1. NiCu<sub>5</sub>Cr<sub>2</sub> in #139: HSE average DOS within approximately ±0.2 eV of the Fermi level 0.191 states/eV per atom, spin polarisation in the vicinity of the Fermi level 26.68 %, largest single-site spin moment (m<sub>max</sub>) 3.758 μB
2. InAl<sub>2</sub>As<sub>3</sub> in #36, uniaxial strain ε = -1.5% along [001]: TASK theoretical smallest valence-to-conduction band gap at the same k-point 2.345 eV